Calculated properties

RPBE//rev-vdW-DF2 gives cyclo[CCCHCCH(O)CH]_ad → CHCCCHCCHO_ad on the (100) surface of Ir (remark: not checked against measurements) an energy change of the surface reaction, each species adsorbed on its own of -1.66 eV.